We ran HSE06 hybrid DFT on orthorhombic SmInS₃ (#26) (remark: 4f levels left out) and found that its computed energy gap is 2.21 eV.

We ran DD-r2SCANH with spin-orbit coupling on monoclinic YP₅ (yttrium pentaphosphide) (#11) and found that its computed energy gap is 0.72 eV.

We ran HSE06 hybrid DFT on monoclinic Ag₂CdGeTeSe₃ (#8) and found that its computed energy gap is 0.70 eV.

We ran r2SCANh on monoclinic Cu₈In₇GaSe₈S₈ (#5) and found that its computed energy gap is 0.99 eV.

We ran G0W0 with spin-orbit coupling on tetragonal Bi₂PdO₄ (#130) and found that its computed energy gap is 1.19 eV.

When cubic Y₃MgN (#221) is calculated with HSE06 hybrid DFT, the computed energy gap is 0.00 eV.

We ran r2SCAN meta-GGA on orthorhombic ReCu₄₈Sn₁₅ (#42) (spin-restricted) and found that its computed energy gap is 0.00 eV.

We ran HSE06 hybrid DFT on Ag2InAlTe4 (I-4) and found that its computed energy gap is 1.47 eV.